compound & case & functional & remark & intensity-weighted centroid of the harmonic frequencies [cm-1] \\
\hline
(2×1)-reconstructed Ge(100) surface with each dimer capped by one OH and one H and all OH on the same side of the row & band of the Ge-O stretch of OH bonded to Ge (3 modes per cell) at the reacting site after the step O-H* + SiMe3(NMe2) → O-SiMe3* + HNMe2, cell covering 1.3 square nanometres & PBEsol & the product may have lower forms & 631 \\